Computed values

In₂O₃ in the amorphous state, O atom (neighbours In at 2.08 Å (which has 5 O), In at 2.20 Å (6 O), In at 2.29 Å (5 O), In at 2.33 Å (6 O)), defect-free, quenched sample 1, rearranged to a lower form, 1 eV broadening, energy scale calibrated to ZnO's measured peak by r2SCAN with a full core hole (remark: such values missed their lab check; a learned potential made the glass) → O K-edge XANES onset energy at σ = 0.25 Mb 531.71 eV, center of gravity of the O K-edge absorption from 528 to 548 eV 538.02 eV, O K-edge XANES peak energy (peak 1 of 3) 533.5 eV, E_peak (O K-edge XAS, 2nd of 3 peaks) 537.7 eV, E_peak (O K-edge absorption, peak 3 of 3) 545.3 eV
amorphous SiO2 with 4.1 OH per nm², RuO4 adsorbed on a full inhibitor layer of methanesulfonic acid (bound by MeSO3H + OH* → CH3SO3* + H2O; 3.4 per nm²), 1.45 nm² cell by r2SCAN+rVV10 (remark: one patch of a glass that a learned potential made; the slab has a lower form) → d_min(O_molecule–Si_surface) 3.10 Å, z-position of the precursor Ru relative to the top heavy atom of the undisturbed layer -0.2 Å, q_Bader of the adsorbed molecule -0.02 e
gas-phase ion-pair formation e⁻ + HfCl4(py) → HfCl3(py)⁺ + Cl⁻ + e⁻, py: pyridine by ωB97M-V//ωB97X-D3(BJ) (remark: not checked against measurements) → minimum energy thermochemically required for the reaction at 0 K 6.79 eV
HCOO adlayer on the Ir(111) surface, 1.03 nm² cell by optB88-vdW//rev-vdW-DF2 → coverage-dependent average formation energy per adsorbate, θ = 1.0 nm⁻², relative to H₂O, CH₄ and H₂ in the gas phase 0.99 eV, coverage-dependent average formation energy per adsorbate, θ = 2.9 nm⁻², relative to H₂O, CH₄ and H₂ in the gas phase 0.94 eV, coverage-dependent average formation energy per adsorbate, θ = 4.8 nm⁻², relative to H₂O, CH₄ and H₂ in the gas phase 0.91 eV, coverage-dependent average formation energy per adsorbate, θ = 5.8 nm⁻², relative to H₂O, CH₄ and H₂ in the gas phase 0.90 eV, coverage-dependent average formation energy per adsorbate, θ = 6.8 nm⁻², relative to H₂O, CH₄ and H₂ in the gas phase 0.90 eV, coverage-dependent average formation energy per adsorbate, θ = 7.8 nm⁻², relative to H₂O, CH₄ and H₂ in the gas phase 0.90 eV
hydrogenated amorphous silicon nitride (a-SiN:H, 20 at.% H, Si₄₄N₆₂H₂₆ supercell), one NO molecule, at one cell's lowest site, centred 2.05 Å from the nearest atom of the undisturbed glass, closest contact N to H 2.15 Å by r2SCAN on r2SCAN+rVV10 geometries (remark: not checked against measurements; the glass is a bond-switching model; the search can miss sites where the gas takes an electron or reacts) → energy of solution from the gas phase (negative if energetically favourable) 0.23 eV
an isolated pair of neutral S and Mo atoms, lowest electronic state found, classical scattering by the repulsive part of the potential, by centre-of-mass energy by scalar-relativistic Hartree-Fock (remark: not checked against measurements) → cross section for momentum transfer at an energy of 100 eV 3.95 Å², cross section for momentum transfer at an energy of 300 eV 2.39 Å², cross section for momentum transfer at an energy of 1000 eV 1.19 Å², cross section for momentum transfer at an energy of 3000 eV 0.569 Å²
AlNi (Pm3̄m, #221), isolated 1.07 nm thick (111) slab, 13 atomic layers, both faces Al-terminated, with 7.1 F atoms/nm² adsorbed in an ordered layer on the top face by RPBE on rescaled r2SCAN geometries (remark: not checked against measurements) → surface binding energy per adsorbed F atom with respect to ½ F₂ (negative if favourable, not ZPE-corrected) -4.13 eV
Mo(cht)(CO)₂* on a-Si₃N₄ (4.3 NH₂ and 4.3 NH per nm²), formed via Mo(cht)(CO)₃ → Mo(cht)(CO)₂* + CO, reaction Mo(cht)(CO)2* + H2 → Mo(cht)(CO)(H2)* + CO, 1.16 nm² cell, gas at 10 Pa by transition-state theory on ωB97M-V//r2SCAN+rVV10 (remark: not checked against measurements; its edge-sharing tetrahedra may be unusually reactive; one patch of a glass that a learned potential made; the slab has a lower form; with estimated vibrations) → log10 of the net turnover frequency in s⁻¹ at 150 °C, neglecting competing reactions -18.4, log10 of the net turnover frequency in s⁻¹ at 250 °C, neglecting competing reactions -14.2, log10 of the net turnover frequency in s⁻¹ at 350 °C, neglecting competing reactions -11.4, log10 of the net turnover frequency in s⁻¹ at 450 °C, neglecting competing reactions -9.3
free-standing (0001) film of 2 cation layers cut from hexagonal (P-3m1) La2O3, indexed on a 3.9 × 3.9 × 6.1 Å cell, bare by r2SCAN+rVV10 (remark: the same calculation in HSE06 missed its lab check; the k-mesh can miss a band edge) → ionization energy (IE) from the bulk VBM to the mean vacuum level of the two faces 6.03 eV
dissociative electron attachment to gas-phase NbOF₂ yielding NbF₂⁻ + O by PBE0-D3(BJ)//ωB97X-D3(BJ) (remark: not checked against measurements) → minimum energy thermochemically required for the reaction at 0 K 6.21 eV
amorphous HfO2 with 6.7 OH per nm², MoO2Cl2 adsorbed on a full inhibitor layer of butanethiol (bound by BuSH + OH* → C4H9S* + H2O; 3.3 per nm²), 1.19 nm² cell by HSE06-D3(BJ)//r2SCAN+rVV10 (remark: not checked against measurements; includes a rearrangement of the surface; one patch of a glass that a learned potential made) → molecular adsorption energy (negative if bound) -1.39 eV
4H-CSi, Ag replacing Si, on the 2b site with 4 C neighbours at a mean 1.89 Å by r2SCAN (remark: the spin is unsure) → local magnetic moment on the Ag atom in charge state -1, within its PAW sphere 0.34 Bohr magnetons, local magnetic moment on the Ag atom in charge state -2, within its PAW sphere 0.19 Bohr magnetons
the gas-phase dissociative electron attachment e⁻ + Ti(NHMe)(OMe)3 → Ti(OMe)3 + NHMe⁻ by B2GP-PLYP-D3(BJ)//ωB97X-D3(BJ) (remark: not checked against measurements) → minimum energy thermochemically required for the reaction at 0 K 2.93 eV
hydroxylated monoclinic ZrO2(-111), with 4.5 bridging OH per nm², reaction Hf(NMe2)4 → Hf(NMe2)3* + NMe2* (Hf(NMe2)4 = tetrakis(dimethylamido)hafnium), 1.33 nm² cell by r2SCAN+rVV10 → partial charge of the reacting Zr atom at the transition state from Bader analysis 2.65 e, partial charge of the reacting O atom at the transition state from Bader analysis -1.37 e, partial charge of the reacting Hf atom at the transition state from Bader analysis 2.55 e, partial charge of the reacting N atom at the transition state from Bader analysis -1.22 e
an isolated pair of neutral Ni and Ge atoms, lowest electronic state found, relative to the separate atoms by scalar-relativistic ωB97M-V (remark: not checked against measurements) → V(r = 0.6 Å) 773.5 eV, V(r = 0.7 Å) 453.2 eV, V(r = 0.8 Å) 268.8 eV, V(r = 0.9 Å) 162.0 eV, V(r = 1 Å) 96.26 eV, V(r = 1.1 Å) 57.43 eV
wurtzite-type AlN with yttrium substituted on 16.7% of the cation sites, stress-free, one quasi-random Al40Y8N48 cell by r2SCAN (remark: the same calculation in r2SCAN+rVV10 missed its lab check) → kt² 9.3 %
CMo₂ (Pbcn, #60), Hᵢ diffusion, no tunneling, in the slowest direction, along [100] by PBEsol + harmonic transition-state theory on rescaled r2SCAN geometries and vibrations (remark: not checked against measurements) → log₁₀ D (D in m²/s) at 100 °C -21.7, log₁₀ D (D in m²/s) at 400 °C -14.7, log₁₀ D (D in m²/s) at 800 °C -11.5, activation energy for diffusion from the Arrhenius slope at 400 °C 1.15 eV, log₁₀ of the diffusivity prefactor in m²/s at 400 °C -6.1
amorphous phase of In-Ga-Zn-O with 4:2:3 cation stoichiometry, O atom (bonded to 2 Ga and 1 Zn; 2.92 Å from the defect) at an O vacancy (charge 0; the missing O was bonded to 2 In and 1 Ga; nearest metals Ga at 1.6 Å, In at 1.8 Å, In at 1.9 Å, In at 3.1 Å and Ga at 3.3 Å) by r2SCAN (remark: not checked against measurements; a learned potential made the glass; with the core hole its sign may differ) → ΔEB(O 1s, initial state) with respect to the pristine-film O average -0.12 eV, initial-state O 1s core-level binding energy shift relative to the same atom in the defect-free structure 0.00 eV
gaseous Ti(OMe)⁺, triplet, cation of: methoxotitanium by ωB97X-D3(BJ) → distance between Ti and O 1.720 Å
gaseous HfCl3(NEt2), name: trichloro(diethylamido)hafnium by binary-encounter-Bethe (BEB) theory on Hartree-Fock orbitals with an ωB97M-V threshold (remark: not checked against measurements; Hartree-Fock's electronic state may differ from DFT's) → peak electron-impact total ionization cross section (TICS) 24.7 Å², incident electron energy at maximum ionization cross section 75 eV
amorphous phase of In-Ga-Zn-O with 2:1:1 cation stoichiometry, In atom (bonded to 6 O; 3.44 Å from the defect) at interstitial H (charge -1; as a hydroxyl; nearest metals Zn at 2.3 Å, In at 2.6 Å, In at 2.7 Å, In at 3.0 Å and In at 3.0 Å) by r2SCAN (remark: not checked against measurements; a learned potential made the glass; it may ionize in a larger cell; metals trap two of the electrons, and in HSE06 such forms are almost never as stable as charge +1; without the cell's charged background, about 0.2 eV higher per unit of positive charge; with the core hole its sign may differ) → ΔEB(In 1s, initial state) with respect to the pristine-film In average -0.18 eV, initial-state In 1s core-level binding energy shift relative to the same atom in the defect-free structure -0.14 eV
B-Nb₂O₅, Ta replacing Nb, with the pure elements as reservoirs by rev-vdW-DF2 with HSE06 band edges (remark: not checked against measurements) → formation energy for EF in the middle of the band gap -0.59 eV, most stable charge state with the Fermi level at midgap 0.00 e
amorphous Hf2Si2O5N2, reaction Hf-O + H2O → Hf-OH + H-O of one molecule with one Hf-O bond, at one 1.96 Å bond picked for a low product, with the attacked Hf bonded to 6 O, and the leaving O to 2 Hf at an angle of 147° to the bond by PBE0-D3(BJ) on r2SCAN+rVV10 geometries (remark: barely checked against measurements; a learned potential made the glass; other bonds change too; probably about 0.2 eV too low, to judge by coupled cluster on molecules; the search is unsure in glasses with a metal; the attacked bond doesn't fully break) → TS energy (relative to the isolated molecule and bare glass) -0.65 eV, transition-state energy above the molecule's lowest state beside the bond 1.02 eV
substitution step from [TeO(OH)₅]⁻ to [TeO(HO₂)(OH)₄]⁻ in water (H₂O₂ consumed, H₂O released), ligand, in any protonation state: peroxide by ωB97M-V/SMD//B3LYP-D4 with 12 explicit outer waters plus a DLPNO-CCSD(T) correction found without them (remark: not checked against measurements, and ωB97M-V/SMD's mean absolute error on binding constants is 1.8 log units) → logarithm of the equilibrium constant (log_10 K) at 25 °C -1.4